DFT results

Ir in Fm-3m, single vacancy, larger 256-site supercell / RPBE (remark: the same calculation in r2SCAN missed its lab check on diffusion in compounds, but not in pure metals) / migration barrier Em: 2.55 eV
O-deficient monoclinic Hf0.5Zr0.5O2 (P21/c) with 1.56% of O sites vacant and uncompensated, film constrained in plane to the (111) net of the polar phase, biaxially strained by +2%, own lowest-energy orientation, alloy modeled by one Hf16Zr16O63 SQS / DFT (r2SCAN) (remark: not checked against measurements) / orientationally averaged static dielectric constant, clamped cell: 20.2 / static permittivity normal to the film at fixed strain, with its long axis at about 55° to the film's normal, its twofold axis at about 55° to the film's normal and the normal within its obtuse angle: 20.9 / tr(ε∞)/3: 5.04 / smallest principal component of the clamped static dielectric tensor: 16.6 / intermediate principal static κ at fixed strain: 21.6 / maximum principal static dielectric constant, strain-clamped: 22.3
amorphous InGaZnO4 of low density (5.53 g/cm³), O atom (bonded to 2 Ga and 1 Zn; 3.50 Å from the defect) at an O vacancy holding two H (charge 0; as two H on metals; the missing O was bonded to 3 In and 1 Ga; nearest metals Ga at 1.9 Å, In at 2.3 Å, In at 2.4 Å, In at 2.8 Å and In at 3.6 Å) / LAK on r2SCAN geometries (remark: such values missed their lab check; a learned potential made the glass; includes a lasting rearrangement of the glass) / electric quadrupole coupling constant C_Q of the O-17 nucleus: 4.52 MHz
bare Mo(110), reaction EtSH → C2H5S* + H* (by C-H scission; EtSH = ethanethiol), 1.12 nm² cell / RPBE//r2SCAN+rVV10 (remark: not checked against measurements) / reaction energy from the separated reactants to the adsorbed products: -0.78 eV
monoclinic (P21/c) HfO2 with Bi on 6.25% of the cation sites and compensating vacancies on 1.56% of the O sites, stress-free, one quasi-random Hf30Bi2O63 cell / HSE06 on r2SCAN+rVV10 geometries (remark: not checked against measurements) / calculated bandgap (counting any defect levels): 3.58 eV
amorphous HfO2 with 6.7 OH per nm², Ta atom (bonded to 5 Cl, and to O of the surface) of intact adsorbed TaCl5, coverage 0.84 per nm² / r2SCAN+rVV10 (remark: one small patch, and a learned potential made the glass; a bond of the surface opens) / smallest bonded Ta–Cl distance: 2.31 angstrom / largest bond length d(Ta–Cl): 2.59 angstrom / r(Ta_ads–O_surf): 1.89 angstrom / z − z(top heavy atom of the adsorbate-free surface): 1.8 angstrom
HfZrO4 in Pc, interstitial H, polar orthorhombic phase, Hf and Zr in alternate (001) planes, charge 0, spin 1/2, about C1 symmetry, nucleus: Zr with 7 O at 2.10 to 2.29 Å and 1 H at 2.56 Å, with the most spin / r2SCAN on HSE06 geometries (remark: hardly checked against measurements for such a metal; this charge is never the stable one; much of the isotropic part may be the PAW potential's error; the isotropic part is numerically unsure by about 3 MHz; the orbital term is left out, and may be large; the isotropic part lacks core polarization; in a test radical the isotropic part was over 25% off the all-electron value) / a_iso(⁹¹Zr): 34.0 MHz
amorphous Si3N4 with 4.3 NH2 and 4.3 NH per nm², reaction Ru(tmm)(CO)3 → Ru(tmm)(CO)2* + CO (Ru(tmm)(CO)3 = tricarbonyl(trimethylenemethane)ruthenium) at a full inhibitor layer of butylamine (bound by BuNH2 → C4H11N*; 1.7 per nm²), less one molecule per cell,, 1.16 nm² cell, gas at 10 Pa / transition-state theory on r2SCAN+rVV10 (remark: not checked against measurements; a lower path may exist; an unconfirmed saddle; its edge-sharing tetrahedra may be unusually reactive; one patch of a glass that a learned potential made; other bonds change too; the slab has a lower form; the top may be a constrained point on the way into the layer; with estimated vibrations) / log10 of the net turnover frequency in s⁻¹ at 150 °C, neglecting competing reactions: -11.3 / log10 of the net turnover frequency in s⁻¹ at 250 °C, neglecting competing reactions: -9.2 / log10 of the net turnover frequency in s⁻¹ at 350 °C, neglecting competing reactions: -7.7